DFT results

Within RPBE//rev-vdW-DF2, the reaction Ir(EtCp)(chd)(g) + 3/4 O2(g) → Ir(s) + cyclo[C(CHCH3)CHCHCHCH](g) + C6H6(g) + 3/2 H2O(g) (chd: 1,3-cyclohexadiene) (remark: this method missed its lab check, putting depositions too far uphill) is found to have a reaction energy without zero-point or thermal corrections of -3.38 eV, a free energy change of the reaction at 200 °C, 1 bar of each gas of -4.89 eV, a free energy change of the reaction at 300 °C, 1 bar of each gas of -5.18 eV and a free energy change of the reaction at 400 °C, 1 bar of each gas of -5.47 eV.
Within ωB97M-V/SMD//B3LYP-D4, the third transition state in the aqueous cleavage of the Si-O bond of SiF3-OSi(OH)3 (a cluster model of SiO2) by HF (6 further explicit waters, etchant at 1 mol/L, associative path; at this point: H transfer) is found to have a Wiberg index of the scissile Si–O bond to the leaving group of 0.43, an IAO atomic charge at the Si centre of 1.99 e and an intrinsic atomic orbital (IAO) charge of the departing oxygen of -0.92 e.
Mn at the Cu/SiO<sub>2</sub> coincidence phase boundary, (111) plane of Cu against the O-terminated (0001) plane of α-quartz SiO<sub>2</sub> (solute coverage 1 atom per 0.66 nm², 4:1 coincidence cell, 0° rotation, SiO<sub>2</sub> strained 2.8% and 2.8%) was studied in r²SCAN (remark: this method missed its lab check; an idealized interface, with no sites tried inside the SiO2; the fracture surfaces are metastable; may depend strongly on the coverage; the conductor would break within itself first; the bare oxygen-rich face may have a lower form), where its Rice-Wang change in cleavage work per impurity atom (negative when embrittling), impurity left on the Cu side of the cleaved interface equals 1.14 eV and its segregation-induced change in ideal work of fracture per unit area, solute ending up on the Cu fracture surface equals 0.27 J m⁻².
N<sub>O</sub> in rutile SnO<sub>2</sub> (spin-polarized, total moment 1 μB at charge state +4 and 2 μB at charge state +3, not the lowest-energy structure but a metastable one at charge state +3) was studied in r²SCAN (remark: it has rearranged away from the named sites; the same atoms are lower as another defect; one charge is never the lowest (negative U); such values missed their lab check), where its lattice relaxation energy in charge state +4, starting from the relaxed structure of charge state +3 equals 0.63 eV, its electron–phonon coupling strength (Huang–Rhys factor) in charge state +4, from the geometry of charge state +3 equals 18, its accepting-mode phonon energy ħΩ for charge state +4, along the +4/+3 configuration coordinate equals 24 meV, its accepting-mode phonon energy ħΩ for charge state +3, along the +4/+3 configuration coordinate equals 14 meV and its free-to-bound emission linewidth at 0 K (hole capture in charge state +3) equals 0.45 eV.
Within r2SCAN+rVV10, the reaction H(g) + F* → HF(g) (abstraction by a radical) at a surface Ge atom on fluorine-covered germanium (001) 2×1 surface (2.56 nm² surface cell) (remark: not checked against measurements) is found to have a reaction energy from separated reactants to separated products of -1.33 eV.
the elementary step CHCHCCCHCHCC* + * → CCHCCCHCHCC* + H* on Rh(100) was studied in RPBE//rev-vdW-DF2, where its E<sub>TS</sub> − E<sub>IS</sub>, with the adsorbed reactant as initial state equals 0.74 eV.
the reaction Ru(PhEt)(chd)* → Ru(chd)* + PhEt* on Ru(10-15) precovered with 1.2 PhEt per nm² (1.69 nm² cell, PhEt: ethylbenzene, chd: 1,3-cyclohexadiene) was studied in rev-vdW-DF2 (remark: this method missed its lab check on clean surfaces' barriers; the saddle has no imaginary mode on a rigid slab), where its apparent activation barrier, referenced to the gas-phase reactant equals -4.77 eV.
An O atom (bonded to 4 In at 2.18 to 2.26 Å) in amorphous 3:1:1 indium-gallium-zinc oxide (undefected host, quenched structure no. 7) was studied in HSE06 on r2SCAN geometries (remark: such values missed their lab check; a learned potential made the glass; the sign means little, as η is near 1), where its electric quadrupole coupling constant C_Q of the O-17 nucleus equals 2.11 MHz.
Within HSE06 on r2SCAN+rVV10 geometries, anatase-type TiO<sub>2</sub> with Ti-site co-doping by 1 La and 1 P per 16 formula units (most stable of the configurations tested, unstressed) (remark: the same calculation in r2SCAN+rVV10 missed its lab check; the rutile cell is partly reconstructed; the rutile cell can't hold a distortion that may lower it; these methods wrongly put other TiO2 phases below rutile) is found to have a relative phase energy E − E(rutile) of -90.5 meV per formula unit.
Within TASK, an N dangling bond (backed by three Ga) with added OH near the interface of Si3N4 on the polar faces of GaN (N-face GaN(000-1)/Si<sub>3</sub>N<sub>4</sub>, interface no. 2, 1.0 Å on the GaN side) (remark: one site in one model; shallow levels aren't counted; a lower structure may be missing; a nearby site is lower; a lower state of another sort isn't counted; its depth differs with its charge) is found to have a q (E<sub>VBM</sub> ≤ E<sub>F</sub> ≤ E<sub>CBM</sub>, GaN) of 0.00 e.
the aqueous cleavage of the Si-O bond of Si-OH at a corner of the cage Si4O6, whose other corners bear H (a cluster model of SiO2) by HF (3 added explicit waters, c(etchant) = 1 mol/L, along the associative path) was studied in ωB97M-V/SMD//B3LYP-D4 (remark: this method missed its lab check), where its ΔG<sub>PC</sub> relative to isolated reactants (T = 25 °C) equals 26.5 kJ/mol.
Within r2SCAN ΔSCF on r2SCAN+rVV10 geometries, a surface Zn atom (bonded to 3 O and 2 F; 1.4 Å below the adsorbate-free surface's top heavy atom) beside intact adsorbed iPrOH on fluorinated w-ZnO(10-10), 11.9 F nm⁻² (surface coverage 0.75 nm⁻²) (remark: its lab check passed, but had no case like this; the surface is metastable, as it has a lower form; its calibration, in a metal, may not carry over; a bond of the surface opens) is found to have a Zn 2p3/2 binding energy (referenced to the vacuum level of the adsorbate-free surface, calibrated to one measured line) of 1028.07 eV.
Co<sub>Zr</sub> in m-ZrO<sub>2</sub> (charge +2, spin 5/2, about C1 symmetry, nucleus: O with 3 Zr at 2.15 to 2.23 Å, 2.93 Å from the atom with the most spin) was studied in HSE (remark: a lower, rearranged state exists; the ground state is unsure), where its ¹⁷O hyperfine coupling (A<sub>xx</sub> + A<sub>yy</sub> + A<sub>zz</sub>)/3 equals -9.96 MHz, its anisotropic ¹⁷O hyperfine coupling constant b (A∥ = a + 2b) equals -24.5 MHz, its oxygen-17 quadrupole coupling constant (QCC) equals -13.1 MHz, its η<sub>EFG</sub> equals 0.03, its atomic spin population (Voronoi partitioning) equals 0.794 electrons and its s-projected spin magnetization within the atom's PAW sphere equals 0.012 electrons.
Cl<sub>Si</sub> in Si-I (charge 0, spin 1/2, about C1 symmetry, nucleus: Si with 3 Si at 2.31 to 2.32 Å, with the most spin) was studied in HSE (remark: may be spin-contaminated), where its atomic spin population (Voronoi partitioning) equals 0.508 electrons, its s-projected spin magnetization within the atom's PAW sphere equals 0.028 electrons, its local p-channel spin population (PAW-sphere projection) equals 0.181 electrons and its atomic d spin population ρ<sub>d</sub> (PAW sphere) equals -0.002 electrons.
Within DD-PBE0 on HSE06 geometries, a nearest-neighbor Mn<sub>Ga</sub>–Zn<sub>Ga</sub> pair in hexagonal GaN (charge 0, spin 3/2, about Cs symmetry, nucleus: Mn with 4 N at 1.81 to 1.94 Å, part of the defect and with the most spin) is found to have an atomic spin population (Voronoi partitioning) of 2.990 electrons.
Within r²SCAN, Mn<sub>W</sub> in W<sub>2</sub>C in P-31m, trigonal is found to have a Mn Bader charge of 0.87 e, a Mn magnetic moment of 3.26 Bohr magnetons, a relaxation volume of -1.4 Å^3 and a minimum Mn-C distance of 2.05 Å.
Ti<sub>Al</sub> in wurtzite AlN in P6<sub>3</sub>mc, hexagonal (q = -1, S = 2/2, without phonon–carrier scattering, n<sub>def</sub> = 1×10²⁰ cm⁻³) was studied in PBEsol (partly with r2SCAN force constants) + T-matrix and Boltzmann transport (remark: the same calculation in r2SCAN missed its lab check on dopants that give free carriers; the defect's scattering is probably a little low; leaves out scattering by the defect's spin or reorientation), where its average phonon-defect relaxation rate 1/τ at 2 THz, force-constant change only equals 0.80 ns⁻¹, its average phonon-defect relaxation rate 1/τ at 3 THz, force-constant change only equals 5.2 ns⁻¹, its average phonon-defect relaxation rate 1/τ at 4 THz, force-constant change only equals 27 ns⁻¹, its average phonon-defect relaxation rate 1/τ at 6 THz, force-constant change only equals 130 ns⁻¹, its average phonon-defect relaxation rate 1/τ at 8 THz, force-constant change only equals 97 ns⁻¹ and its average phonon-defect relaxation rate 1/τ at 12 THz, force-constant change only equals 81 ns⁻¹.
Within rev-vdW-DF2, Ag_1 on monolayer MoSe<sub>2</sub> (remark: the same calculation in r2SCAN+rVV10 missed its lab check on barriers) is found to have a lowest-barrier direction's hop activation energy of 0.066 eV.
A substitutional vanadium impurity at the Hf site in tetragonal HfO<sub>2</sub> was studied in r2SCAN with HSE06 band edges (remark: not converged with the cell's size; less sure for a partly filled d or f shell; the host's gap may be too narrow; this method missed its lab check), where its (2−/3−) level relative to the valence band maximum equals 5.53 eV and its (2−/3−) level's depth below the conduction band minimum equals 0.83 eV.
An O atom (bonded to 3 In and 1 Ga; to 2 In and 1 Ga without the defect; 2.85 Å from the defect) at interstitial H (charge -1; as a hydroxyl; nearest metals Ga at 2.5 Å, Ga at 2.6 Å, In at 2.6 Å, Ga at 2.8 Å and In at 2.8 Å) in amorphous In-Ga oxide (In:Ga = 1:2) was studied in r²SCAN (remark: such values missed their lab check; a learned potential made the glass; metals trap two of the electrons, and in HSE06 such forms are almost never as stable as charge +1; includes a lasting rearrangement of the glass), where its electric quadrupole coupling constant C_Q of the O-17 nucleus equals 2.85 MHz and its quadrupolar asymmetry equals 0.39.
Si-doped InAlP<sub>2</sub> (P-4m2, 6.25% of In sites substituted, 6.8×10²⁰ cm⁻³) (ordered alloy, neutral dopants in a periodic supercell, undoped r2SCAN lattice parameters, without SOC) was studied in HSE06 on r2SCAN geometries (remark: not checked against measurements; the sampled k-points may miss some valleys), where its Fermi level referenced to the CBM in the charged, jellium-compensated undoped cell with as many conduction electrons equals 0.309 eV.
Within r²SCAN, an O atom (bonded to 2 Ga and 1 Zn; 3.04 Å from the defect) at interstitial H (charge -1; as a hydroxyl; nearest metals Zn at 2.6 Å, Zn at 2.7 Å, In at 3.0 Å, Ga at 3.5 Å and In at 3.8 Å) in low-density amorphous structure of InGaZnO<sub>4</sub> at 4.75 grams per cubic centimetre (remark: such values missed their lab check; a learned potential made the glass; the structure isn't a minimum in HSE06; metals trap two of the electrons, and in HSE06 such forms are almost never as stable as charge +1; includes a lasting rearrangement of the glass) is found to have an electric quadrupole coupling constant C_Q of the O-17 nucleus of 5.41 MHz and a quadrupolar asymmetry of 0.41.
the aqueous cleavage of the Si-N bond of Si(NHSiH3)(NH2)2-NHSiH3 (a cluster model of silicon nitride) by water (helped by NH3) (3 further explicit waters, etchant at 1 mol/L, associative path) was studied in r2SCAN-D4/SMD//B3LYP-D4 (remark: this method missed its lab check; the change with temperature is unreliable; ωB97M-V's Si-N barriers are far below those from measured etch rates), where its log10 of the Eyring rate constant per bond (s⁻¹) at 80 °C and 1 M etchant equals 3.0.
An O atom (bonded to 2 Ga and 1 Zn; 3.88 Å from the defect) at interstitial H (charge +1; as a hydroxyl; nearest metals Zn at 2.5 Å, Zn at 2.6 Å, Zn at 2.6 Å, Zn at 2.7 Å and Zn at 2.7 Å) in amorphous Ga-Zn mixed oxide with a molar Ga-to-Zn ratio of 1:5 was studied in LAK on r2SCAN geometries (remark: such values missed their lab check; a learned potential made the glass; includes a lasting rearrangement of the glass), where its electric quadrupole coupling constant C_Q of the O-17 nucleus equals 5.63 MHz.